Simulation summary

formula & system & theory & remark & surface stress along the 5.04 Å cell edge (tensile positive) [N/m] & transverse surface stress (90° to the 5.04 Å cell axis, tensile > 0) [N/m] & unsigned shear surface stress along the cell's 5.04 Å side [N/m] \\
\hline
freestanding Hf0.5Zr0.5O2 membrane with (001) faces and 6 cation layers, derived from the polar oIII polymorph (Pca2_1) & spontaneous polarization along c, Hf/Zr/Hf/Zr plane sequence, 2 H2O/26 Å² adsorbed on each face, 1 H⁺/26 Å² shifted from the + face to the − face & r²SCAN+rVV10 & not checked against measurements & 0.12 & -1.33 & 1.00 \\